uncovered (111) face of platinum, surface Pt atom (bonded to H and 9 Pt; level with the adsorbate-free surface's top heavy atom; one of 4 alike) beside reacted SiH3(NiPr2) (split into C6H14NSi (on Pt) and 3 × H (on Pt)), coverage 0.94 per nm² by PBEsol ΔSCF on r2SCAN+rVV10 geometries (remark: its lab check passed, but had no case like this; other products may be lower) => core-level Pt 4f7/2 binding energy (from the Fermi level, calibrated to one measured line) 70.84 eV, core-level Pt 4f7/2 binding-energy shift (relative to the substrate's own line) -0.23 eV
TiN/o-Hf₀.₅Zr₀.₅O₂/TiN stack in short circuit ((001)-oriented Pca2_1 film, Ti-terminated (111) electrodes), 8 cation planes thick, ordered alloy, rock-salt TiN strained to fit the film, abrupt single-domain model, polarization counted from cubic fluorite, with Ta in place of the metal of the electrode's first plane at its top interface, polarized away from the top interface, planes counted from the interface that the polarization points away from by r2SCAN+rVV10 (remark: not checked against measurements; the film became distorted at an interface) => mean cation Bader charge in cation plane 7 2.54 e, mean cation Bader charge in cation plane 8 1.95 e
W(NtBu)2(NMe2)2 adsorbed on bare rutile TiO2(110), coverage 0.65 per nm², intact by ωB97M-V//r2SCAN+rVV10 (remark: not checked against measurements; partly dissociated, with a bond stretched by over 18%; depends on the slab's thickness; at best metastable, as a reacted form is lower in r2SCAN+rVV10) => adsorption energy (negative if bound) -2.03 eV
H-occupied O vacancy in amorphous In-Ti oxide with In:Ti = 5:1 by DD-PBE0 (remark: a learned potential made the glass; not checked against measurements) => standard deviation over sites of the reaction energy per H of filling the vacancy from H2 gas (charge 0 when empty and +1 when filled, Fermi level at the conduction band minimum) 0.43 eV, standard deviation over sites of the reaction energy per H of filling the vacancy from H2 gas (charge +2 when empty and +1 when filled, Fermi level at the conduction band minimum) 0.56 eV